DFT results

## PtPdNi2(11-20) slab (R-3m, #166), 4.0 Å film
r²SCAN results
γ_surf: 2.1 J/m²

## MgCd3Se2Te2 (P3m1, #156), neutral missing Mg atom (next to 3 Se and 1 Te), 48-atom cell
optPBE-vdW results
remark: doubtful: the moment doesn't fit the electron count, so bands are partly filled on this k-mesh
total magnetization of the cell: 1.111 Bohr magnetons
max. atomic spin moment m_s: 0.127 Bohr magnetons

## Mg6CrMnO8 (P4/mmm), neutral Mg vacancy (site 1 of 3), 32-atom cell
r²SCAN results
D(E) averaged from about 0.4 eV below to about 0.4 eV above E_F: 0.064 states/eV per atom
spin polarization ratio near the Fermi energy: 100 %
total magnetization of the cell: 16 Bohr magnetons
max. atomic spin moment m_s: 4.188 Bohr magnetons

## Nb2RuTe4, film with its surfaces parallel to the (110) planes, about 11 Å thick (on the ordered crystal's own axes), with S for the outermost Te
GGA-PBEsol results
D(E) averaged from about 0.2 eV below to about 0.2 eV above E_F: 0.627 states/eV per atom